An O atom (bonded to 3 In and 1 Zn; 3.27 Å from the defect) at an O vacancy holding one H (charge -1; as H on metal; the missing O was bonded to 4 In; nearest metals In at 1.7 Å, In at 1.8 Å, In at 2.2 Å, In at 2.4 Å and Zn at 3.2 Å) in amorphous indium gallium zinc oxide with an atomic ratio of In:Ga:Zn = 5:1:3 was studied in DFT-r2SCAN (remark: such values missed their lab check; a learned potential made the glass; it may ionize in a larger cell; metals trap two of the electrons, and in HSE06 such forms are almost never as stable as charge +1), where its oxygen-17 quadrupolar coupling C_Q equals 1.75 MHz and its asymmetry parameter of the nuclear quadrupole interaction equals 0.62.
Within PBEsol on HSE06 geometries, a chlorine dopant on a carbon site neighboring a vanadium dopant on a silicon site in 4H-SiC in P6_3mc (4H polytype, charge +3, spin 1/2, on the quasi-cubic site of C and the quasi-cubic site of Si, about Cs symmetry, nucleus: Cl with 3 Si at 2.30 to 2.31 Å and 1 V at 2.47 Å, part of the defect, 2.47 Å from the atom with the most spin) is found to have a quadrupolar coupling constant CQ of chlorine-35 of 2.50 MHz and a spin density integrated over the atom's Voronoi cell of 0.011 electrons.
Within TASK on r²SCAN geometries, Pb-substituted AlN (P63mc, Al-site dopant fraction 2.78%, dopant concentration 1.3×10²¹ cm⁻³) (periodic array of neutral dopants, at the undoped r2SCAN lattice, no spin-orbit coupling) (remark: not checked against measurements) is found to have a calculated average energy above Ev of the dopant-induced gap band in the majority-spin channel of 2.82 eV, a calculated lower edge of the majority-spin in-gap impurity band relative to the VBM of 2.65 eV, a calculated in-gap IB maximum, E_max − Ev (majority spin) of 2.91 eV, a proportion of majority-spin in-gap impurity band states occupied by electrons of 100 %, a Pb contribution to the majority-spin impurity band in the band gap of 35 % and a total projected weight on Pb's neighbors of the in-gap impurity states in the majority spin channel of 54 %.
Within PBEsol on HSE06 geometries, a lanthanum dopant on an aluminum site neighboring a lanthanum dopant on an aluminum site in alpha-Al2O3 in R-3c (charge -1, spin 1/2, about C1 symmetry, nucleus: Al with 6 O at 1.81 to 1.99 Å, 3.86 Å from the atom with the most spin) (remark: the isotropic part lacks core polarization) is found to have an isotropic hyperfine parameter a for ²⁷Al of 78.3 MHz and a ²⁷Al anisotropic hyperfine constant b (A∥ = a + 2b) of 1.10 MHz.
Within r²SCAN ΔSCF on r²SCAN+rVV10 geometries, a Si atom (in C6H16NSi; bonded to 2 H and N, and to O and Cu of the surface) of reacted SiH3(NiPr2) (split into C6H16NSi (on Cu and O) and H (on Cu)) on bare Cu2O(111) (coverage 0.81 per nm²) (remark: not checked against measurements; another termination may be more stable; the surface is metastable, as it has a lower form; includes a rearrangement of the slab; other products may be lower) is found to have a shift in Si 2p3/2 binding energy from that of Si bonded to 3 H and N in SiH3(NiPr2) vapor of 0.35 eV, a Si 2p3/2 initial-state shift with respect to Si bound to 3 H and N in the gas-phase SiH3(NiPr2) molecule of 2.21 eV and a final-state (screening) contribution to the Si 2p3/2 core-level shift relative to Si bonded to 3 H and N in gaseous SiH3(NiPr2) of -1.86 eV.
A cobalt dopant on a gallium site in monoclinic Ga2O3 (octahedral Ga site, neutral) was studied in PBEsol (partly with r²SCAN force constants) + T-matrix (remark: not checked against measurements), where its ν_res, lowest resonant scattering frequency of phonons, sharp or broad, from phase shifts equals 5.1 THz.
An O atom (bonded to 1 Ga and 3 Zn; 2.39 Å from the defect) at interstitial H (charge -1; as H on metal; nearest metals Ga at 1.7 Å, Ga at 1.8 Å, Zn at 2.7 Å, Zn at 3.0 Å and Ga at 3.1 Å) in amorphous Ga-Zn-O with Ga:Zn = 2:1 was studied in DFT-r2SCAN (remark: such values missed their lab check; a learned potential made the glass; usually not the lowest form at this charge), where its oxygen-17 quadrupolar coupling C_Q equals 2.05 MHz and its asymmetry parameter of the nuclear quadrupole interaction equals 0.18.
Within r²SCAN + Landauer transport, Ta at the Σ5 (001) twist grain boundary in fcc Cu (substituting for Cu, 1.56 solute atoms per nm²) (remark: this method missed its lab check on pure metals' clean boundaries; may not be converged) is found to have an added area-specific resistance vs. the undoped boundary of 0.362 fΩ m², an area-normalized resistance of 0.520 fΩ m², an average probability of electron reflection of 36.5 % and a Landauer–Büttiker conductance per unit area of 0.7026 ×10¹⁵ S/m².
the Cl dopant at the O site of amorphous Ga-Zn-O with cation ratio Ga:Zn = 1:5 (at an O site originally bonded to Zn at 1.96 Å, Zn at 2.00 Å, Zn at 2.02 Å, Zn at 2.03 Å) was studied in HISS (remark: a learned potential made the glass; not checked against measurements; one site in one model), where its Fermi level, counted upwards from the conduction band minimum, at which the ion takes two electrons and parts into a neutral O vacancy and a distant ion (charge +1) equals 0.20 eV.
SiIN(CH3)2* → N(CH3)2* + SiI* on the Si-terminated HfSi(210) surface (b < c < a) was studied in RPBE//rev-vdW-DF2, where its forward barrier Ea,fwd, referenced to the adsorbed reactant equals 0.76 eV.
Vacancy-mediated migration of aluminum in ZrSi2 in Cmcm (on Si's site, paired with a vacancy of Si, axes c < a < b) was studied in RPBE on r²SCAN geometries (remark: the same calculation in r2SCAN missed its lab check), where its extrinsic diffusion activation energy (fixed vacancy concentration) equals 1.23 eV.
Ag on C's site in C in Fd-3m (charge -1, spin 1, about C3v symmetry, nucleus: C with 4 C at 1.52 to 1.55 Å, 3.93 Å from the atom with the most spin, mean of 6 alike) was studied in DFT-HSE06, where its smallest-magnitude principal value of the ¹³C hyperfine tensor equals 15.6 MHz, its principal ¹³C hyperfine coupling constant of intermediate magnitude equals 15.6 MHz, its principal ¹³C hyperfine coupling constant of largest magnitude equals 21.3 MHz and its core-polarization contribution to the ¹³C isotropic hyperfine coupling constant equals -1.57 MHz.
A C atom (bonded to 3 H and C; 1.9 Å above the adsorbate-free surface's top heavy atom; one of 2 alike) of intact adsorbed SiH3(NiPr2) on β-Si3N4 (0001) surface without adsorbates (coverage 0.67 per nm²) was studied in r²SCAN ΔSCF on r²SCAN+rVV10 geometries (remark: not checked against measurements; the surface is metastable, as it has a lower form; at best metastable, as a reacted form is lower), where its C 1s XPS chemical shift referenced to the C atom bonded to C and 3 H in the free SiH3(NiPr2) molecule equals 0.68 eV, its C 1s chemical shift in the initial-state approximation, referenced to carbon bonded to 3 H and one C in the free SiH3(NiPr2) molecule equals 2.28 eV and its C 1s BE shift due to final-state effects (ref. C bound to 3 H and C in SiH3(NiPr2) vapour) equals -1.60 eV.
gaseous MoF5(SMe) (name: pentafluoro(methanethiolato)molybdenum) was studied in ωB97M-V//ωB97X-D3(BJ) (remark: the ion is at best metastable), where its energy change of the cation on relaxation from the neutral geometry equals -0.95 eV.
A Ga atom (bonded to 4 O; 2.57 Å from the defect) at interstitial H (charge -1; as H on metal; nearest metals Zn at 1.8 Å, In at 1.9 Å, Ga at 2.6 Å, Ga at 3.0 Å and In at 3.0 Å) in amorphous indium gallium zinc oxide with an atomic ratio of In:Ga:Zn = 3:2:1 was studied in LAK on r²SCAN geometries (remark: such values missed their lab check; a learned potential made the glass; usually not the lowest form at this charge), where its ⁷¹Ga quadrupole coupling constant (C_Q) equals -19.9 MHz.
a vacuum-separated HfO2 (100) slab containing 6 cation planes and constructed from the non-centrosymmetric orthorhombic structure (space group Pca2_1) (polar axis c, 1×2 cell, bare, doped with 2 Y for Hf and 1 O vacancy per 51 Å² cell, dopants in the outermost cation layer) was studied in r²SCAN+rVV10 (remark: not checked against measurements; the doped film is only metastable), where its mean change on doping in the bond vectors of cation layer 1, counted from the face near the dopants equals 0.84 Å, its mean change on doping in the bond vectors of cation layer 2, counted from the face near the dopants equals 0.36 Å, its mean change on doping in the bond vectors of cation layer 3, counted from the face near the dopants equals 0.14 Å, its mean change on doping in the bond vectors of cation layer 4, counted from the face near the dopants equals 0.04 Å, its mean change on doping in the bond vectors of cation layer 5, counted from the face near the dopants equals 0.03 Å and its mean change on doping in the bond vectors of cation layer 6, counted from the face near the dopants equals 0.02 Å.
Within rev-vdW-DF2, a single Al adatom on bare InAs(110) (remark: the same calculation in r2SCAN+rVV10 missed its lab check on metal adatoms; the adatom is metastable, as it's lower once it enters or rearranges the surface) is found to have an adatom adsorption energy, E_ads = E(slab+atom) − E(slab) − E(atom) of -2.271 eV.
Within DFT-r2SCAN, an additional tungsten atom in the amorphous Zr2Al2O7 matrix (charge 0, mean over cells' lowest sites) (remark: a learned potential made the glass; an electronic state is unsure) is found to have a Bader charge of W of 1.31 e and a total magnetic moment of 0.0 Bohr magnetons.
A niobium dopant on a gallium site in 3C-GaP (in its lowest form at each charge) was studied in DFT-HSE06 (remark: not checked against measurements), where its formation energy change ΔE_form of the defect in charge state 0 for a -1.5% hydrostatic change in cell volume equals 63 meV, its formation energy change ΔE_form of the defect in charge state 0 for a +1.5% hydrostatic change in cell volume equals -61 meV, its strain-induced change in formation energy of the defect in charge state 0, most favourable orientation, (001) biaxial strain of -2% equals 85 meV, its strain-induced change in formation energy of the defect in charge state 0, most favourable orientation, (001) biaxial strain of +2% equals -101 meV, its formation energy at -1% strain under [110] uniaxial stress relative to the unstrained crystal, charge state 0, energetically most favourable orientation equals 21 meV and its formation energy at +1% strain under [110] uniaxial stress relative to the unstrained crystal, charge state 0, energetically most favourable orientation equals -24 meV.
Within DD-PBE0 on HSE06 geometries, a copper substitutional in diamond-cubic Ge in Fd-3m (at the measured lattice, charge -1, spin 1, about C3v symmetry, nucleus: Ge with 4 Ge at 2.45 to 2.46 Å, 3.96 Å from the atom with the most spin, mean of 6 alike) (remark: the ground state is unsure; probably depends on the cell's size; sensitive to the k-mesh) is found to have a spin density integrated over the atom's Voronoi cell of 0.041 electrons.
the reaction Ir(EtCp)(CO)2* → Ir(EtCp)(CO)* + CO* on Ir(111) precovered with 1.9 (EtCp) per nm² (1.61 nm² cell) was studied in optB88-vdW//rev-vdW-DF2 (remark: the same calculation in rev-vdW-DF2 missed its lab check on clean surfaces' barriers), where its transition-state energy relative to the gas-phase reactant equals -2.67 eV.
Within r²SCAN+rVV10 on rescaled r²SCAN geometries, interstitial C in Ti2AlN in P63/mmc (most stable site, C takes a site of N and pushes that atom out, C next to 6 Ti, host N displaced off the lattice sites, C taken from diamond) (remark: not checked against measurements; the lowest interstitial has a host atom off its site, which may take a high barrier to reach; in the undisturbed crystal it would dissolve less, bind to vacancies more strongly and perhaps move faster) is found to have a heat of solution without zero-point correction of 0.38 eV.
Within DFT-r2SCAN, B on Ga's site at the Ga core of the 30° Shockley partial in GaSb in F-43m (Burgers vector 1/6⟨112⟩, line along ⟨110⟩, glide plane (111), core structure: glide set, with its core atoms paired along the line, one defect per 17.3 Å of line) (remark: this method missed its lab check in Si) is found to have a binding energy to the dislocation (positive = attractive) at a Fermi level 0.09 eV above the VBM of 0.34 eV and a binding energy to the dislocation (positive = attractive) at a Fermi level 0.36 eV above the VBM of 0.34 eV.
Within r²SCAN on HSE06 geometries, Fe on Hf's site in HfSiO4 in I41/amd (charge 0, spin 3, about C1 symmetry, nucleus: Fe with 6 O at 1.99 to 2.14 Å, part of the defect and with the most spin) (remark: transition-metal guests' couplings missed their lab check; the ground state is unsure; the orbital term is left out, and may be large) is found to have a ⁵⁷Fe isotropic HFC constant of -15.1 MHz and an iron-57 axial hyperfine constant (A∥ − A_iso)/2 of 0.20 MHz.